{"compound": "Zn₂LaPN₄", "space_group": "P3₁21", "system": "(011̄2) slab", "method": "r²SCAN", "surface energy per unit area [J m⁻²]": 1.79}